Computed values

| formula | space group | system | theory | result |
|---|---|---|---|---|
| WAlC₂ | P6₃/mmc | (10-12) face | r2SCAN | surface energy γ 1.47 J/m^2 |
| Ba₃Zn₇O₁₀ | Pnnm | - | r2SCAN | static dielectric constant 15.5 |
| CsCr₃S₃ | Fmmm | - | r2SCAN | lowest plasma energy ħω_p over all polarisations 0.45 eV; intermediate principal plasma energy normalized to the largest 0.99; fraction of incident solar radiation absorbed by a flat surface 70 %; luminous transmittance in daylight (200 nm film) 3 %; −Re(ε)/Im(ε) at a wavelength of 555 nm 0.00; reflectance R at λ = 555 nm 20 % |
| WTeSe | P-3m1 | temperature: 300 | r2SCAN+rVV10 | largest principal value of the lattice thermal conductivity tensor at room temperature from r²SCAN with van der Waals interactions 36.3 W m⁻¹ K⁻¹; κL (avg., isotopically pure, 300 K, r2SCAN-BTE) 25.98 W m⁻¹ K⁻¹; relative weight of four-phonon processes in the scattering of heat-conducting phonons at room temperature (r2SCAN Boltzmann transport) 3.0 %; thermal-conductivity-weighted median phonon mean free path at room temperature from r2SCAN BTE calculations 115.6 nm; κL along a at room temperature (BTE, r2SCAN) 36.31 W m⁻¹ K⁻¹; lattice thermal conductivity along the b axis at room temperature (BTE, r2SCAN) 36.31 W m⁻¹ K⁻¹ |
| Ba₈Fe₇GaSi₄O₂₈ | P2 | - | r2SCAN+U | average volume per atom 15.8 Å³ per atom |
| Ca₂Mg₂Cu₆Zn₉ | R-3m | (01-11) face | r2SCAN | surface energy γ 1.11 J/m^2 |
| InSnI₃ | Pnma | - | r2SCAN+rVV10 | shear modulus μ 8 GPa; Young's modulus (Y) 21 GPa |
| PbSbTe | P3m1 | - | r2SCAN+rVV10 | shear modulus μ 22 GPa; Young's modulus (Y) 54 GPa |
| Mg₂MnTi₃O₈ | R-3m | - | r2SCAN | shear modulus μ 68 GPa; Young's modulus (Y) 180 GPa |
| Li₂CuVSe₂S₂ | Pmm2 | - | r2SCAN | shear modulus μ 9 GPa; Young's modulus (Y) 23 GPa |
| Ga₅P₃Se₃ | Pc | (010) face | r2SCAN+rVV10 | ionisation energy 5.79 eV |
| LiSrPO4 | P31c | - | r2SCAN | high-frequency dielectric constant 2.63; frequency of the lowest Γ-point optical mode 73 cm⁻¹; ω_max(Γ) with LO–TO splitting 1144 cm⁻¹; mean wavenumber of the polar vibrational modes 201 cm⁻¹ |
| KNbS₂ | P2₁/m | - | r2SCAN | shear modulus μ 40 GPa; Young's modulus (Y) 99 GPa |
| La₂YGa₃Al₂O₁₂ | I4₁/acd | - | r2SCAN | net spin moment 0.00 μB/atom |
| Ag₂AlBTe₄ | I-4 | - | r2SCAN | ΔHf -0.14 eV per atom |
| Tl₃GeTe₃ | R-3 | temperature: 300 | r2SCAN+rVV10 | κL along c at room temperature (r2SCAN-BTE) 0.21 W m⁻¹ K⁻¹ |